{"compound": "Mo2SSe2Te", "system": "Sb substituting for Te in a sheet, 12.5% Sb", "method": "HSE06", "remark": "doubtful", "ionization potential [eV]": 5.7}
{"compound": "Al4PAsSb2", "space_group": "P3m1", "system": "(11-20) slab, 8.3 Å film", "method": "LDA", "ionization potential [eV]": 5.3}
{"compound": "K2CdSnS4", "space_group": "I-42m", "system": "(001) slab, 16.8 Å film", "method": "TASK", "ionization potential [eV]": 5.9}
{"compound": "LuCoH3", "space_group": "Cmcm", "system": "(100) slab, 3.5 Å film", "method": "r2SCAN", "ionization potential [eV]": 2.8}
{"compound": "ordered AlP0.6Sb0.4", "space_group": "Imm2", "system": "(100) slab, 4.1 Å film", "method": "r2SCAN+rVV10", "ionization potential [eV]": 5.9}
{"compound": "PtSe2 (platinum diselenide)", "system": "2D form", "method": "vdW-DF3-opt1", "ionization potential [eV]": 5.8}
{"compound": "Ag4TeO5", "space_group": "I4/m", "system": "(001) surface, 3.9 Å film", "method": "r2SCAN", "ionization potential [eV]": 6.0}
{"compound": "SnGeSeTe", "space_group": "R3m", "system": "(11-20) surface, 6.3 Å film", "method": "r2SCAN", "ionization potential [eV]": 4.9}
{"compound": "PbZrO3 (lead zirconium oxide)", "space_group": "P21/c", "system": "(010) slab, 11.1 Å film", "method": "r2SCAN", "ionization potential [eV]": 5.2}
{"compound": "CsRb2MgBr5", "space_group": "Immm", "system": "(100) slab, 10.5 Å film", "method": "r2SCAN", "ionization potential [eV]": 5.5}
{"compound": "Ce2O2S", "space_group": "P-3m1", "system": "(11-20) slab, 3.9 Å film", "method": "HSE06", "ionization potential [eV]": 3.8}
{"compound": "CsAuSe2S", "space_group": "C2/c", "system": "(001) surface, 3.5 Å film", "method": "LDA", "ionization potential [eV]": 4.9}
{"compound": "Cs2ScAgF6", "space_group": "Fm-3m", "system": "(110) surface, 9.5 Å film", "method": "HSE06", "ionization potential [eV]": 7.4}
{"compound": "low-cristobalite beryllium fluoride", "system": "(001) slab, 6.6 Å film", "method": "LDA", "ionization potential [eV]": 9.7}
{"compound": "Cs2SiH6", "space_group": "P-3m1", "system": "(11-20) slab, 8.6 Å film", "method": "PBEsol+D3", "ionization potential [eV]": 3.6}
{"compound": "ordered Mg0.5Hg0.5Se", "space_group": "Pna21", "system": "(100) slab, 3.7 Å film", "method": "TM", "ionization potential [eV]": 5.7}